DFT results

Formula, Symmetry, Method, in-plane electron effective mass m*ab [m_e], Electron effective mass along [001] [m_e]
Rb3GeF7, P4/mbm, r2SCAN meta-GGA, 0.60, 0.61